Calculated properties

zinc-blende GaAs in F-43m, Gd on Ga's site, neutral, 1e20 defects/cm³ by HSE06 (partly with r²SCAN force constants) + T-matrix and Boltzmann transport (remark: the same calculation in r2SCAN missed its lab check; from a small supercell, whose images affect the defect strongly) => mean phonon-defect scattering rate τ⁻¹ at 0.5 THz from the force-constant perturbation VK alone 0.17 ns⁻¹, mean phonon-defect scattering rate τ⁻¹ at 1 THz from the force-constant perturbation VK alone 4.6 ns⁻¹, mean phonon-defect scattering rate τ⁻¹ at 1.5 THz from the force-constant perturbation VK alone 180 ns⁻¹, mean phonon-defect scattering rate τ⁻¹ at 2 THz from the force-constant perturbation VK alone 110 ns⁻¹, mean phonon-defect scattering rate τ⁻¹ at 3 THz from the force-constant perturbation VK alone 49 ns⁻¹, mean phonon-defect scattering rate τ⁻¹ at 4 THz from the force-constant perturbation VK alone 4.0 ns⁻¹